DFT results

When the ligand transfer F* + AlCl(CH3)2 → CH3* + AlFCl(CH3), which hands CH3 to a top Sn atom (originally bonded to 6 F) on SnF4(001) (1.65 nm² cell) is calculated with r²SCAN+rVV10, the difference in zero-point energy between the transition state and the adsorbed state (TS minus adsorbed) is 0.02 eV, the ZPVE correction to the saddle-point energy relative to isolated reactants is 0.06 eV, the zero-point correction to the adsorption energy before reaction is 0.04 eV and the zero-point vibrational energy correction to the overall reaction energy, separated reactants to separated products is 0.04 eV.
We ran r²SCAN+rVV10//rev-vdW-DF2 on the dissociation of adsorbed WBr5 into adsorbed WBr4 and Br on Cl-covered, Si-terminated tetragonal WSi2(112) (6.4 Cl nm⁻²) (A = 1.24 nm²) (remark: the same calculation in rev-vdW-DF2 missed its lab check on clean surfaces' barriers; the layer has a lower arrangement that the search missed; the surface itself rearranges; the layer rearranges into a higher form than its reference, and a lower one may exist; may include a further rebuilding of the surface; it binds differently on the clean surface) and found that its difference in gas-referenced transition-state energy between the covered and clean surfaces (covered − clean) is 3.07 eV.
When F on N's site next to Sc on Ga's site in wurtzite GaN (P63mc) (net spin 0 μB at charge +2 and 1 μB at charge +1) is calculated with HSE (remark: one charge is never the lowest (negative U)), the configuration-coordinate difference ΔQ between the q = +2 and q = +1 equilibrium geometries is 3.92 amu^½ Å and the largest shift in atomic position between the relaxed +2 and +1 charge states is 0.71 angstrom.
We ran r²SCAN on an oxygen divacancy (V_O–V_O) in α-quartz GeO2 (No. 152) (charge state 0) (remark: such values missed their lab check) and found that its defect-induced change in the 1s binding energy of one oxygen atom 1.8 Å from the center of the defect (initial-state model, relative to the perfect crystal) is -0.08 eV, its defect-induced change in the 2p binding energy of one germanium atom 1.9 Å from the center of the defect (initial-state model, relative to the perfect crystal) is 0.17 eV, its defect-induced change in the 2p binding energy of one germanium atom 2.1 Å from the center of the defect (initial-state model, relative to the perfect crystal) is 0.19 eV, its defect-induced change in the 2p binding energy of one germanium atom 2.2 Å from the center of the defect (initial-state model, relative to the perfect crystal) is 0.14 eV, its initial-state ΔE_B(O 1s), defective minus perfect crystal, for a single atom 2.5 Å from the defect centre (lower signed value of 2 site types there) is -0.09 eV and its initial-state chemical shift of the oxygen 1s binding energy, referenced to the perfect lattice, for the atom with the higher value of 2 distinct kinds lying 2.5 Å from the centre of the defect is 0.03 eV.
When gaseous SbMe2(OiPr) (name: isopropoxodimethylantimony) is calculated with ωB97X-D3(BJ), the Sb(center)–C(ligand) distance is 2.135 angstrom, the Sb–O separation is 1.971 angstrom, the C–Sb–C angle is 94 deg, the C-Sb-O bond angle (min.) is 92 deg and the maximum C-Sb-O angle is 96 deg.
We ran r²SCAN + transition-state theory on vacant O site in amorphous Ga–Zn oxide (Ga:Zn = 1:5) (150-atom supercell, sample 6) (remark: a learned potential made the glass; not checked against measurements; corrected for the glass's own relaxation) and found that its E_a of defect diffusion in charge state +2, 100–400 °C is 1.58 eV and its log10 of the pre-exponential factor of the diffusion coefficient in cm²/s, q = +2, from 100 to 400 °C is 0.7.
When an O atom (neighbours Ga at 1.86 Å (which has 5 O), In at 2.06 Å (6 O), In at 2.06 Å (3 O); 3.83 Å from the defect) at an O vacancy (charge +1; the missing O was bonded to 1 In and 2 Ga; nearest metals In at 2.1 Å, Ga at 2.2 Å, Ga at 2.4 Å, Ga at 2.8 Å and Ga at 2.8 Å) in amorphous In-Ga oxide (In:Ga = 1:5) is calculated with HSE06 on r²SCAN geometries (remark: a learned potential made the glass; this form is never the stable one in HSE06), the s-projected atomic spin population (PAW sphere) is 0.009 electrons and the p-orbital spin population in the atom's PAW sphere is 0.058 electrons.
When V_Si near the interface of HfO2 over SiO2 on Si0.5Ge0.5(001) biaxially strained to Si (7.4 Å into the Si0.5Ge0.5 from interface 1, the upper (001) face of Si0.5Ge0.5 against SiO2, at a site bonded to 4 Si, Fermi level at the VBM of Si0.5Ge0.5, against Si) is calculated with HSE (remark: one site in one model; a nearby site is lower; a lower state of another sort isn't counted; not checked against measurements), the defect formation energy in charge state 0 is 3.81 eV.